compound, symmetry, case, method, result
ordered Ga1.5Al0.5NAs, P3m1, -, TPSS, electronic density of states near the Fermi level (within about 0.2 eV) 0.123 states/eV per atom
Ba2ZnAsBi, Ima2, +1.6% uniaxial strain along [100], MACE-MPA-0 (machine-learned potential), "strain energy per atom 1.427 meV atom⁻¹; uniaxial stress (+ tensile, − compressive) 0.807 GPa"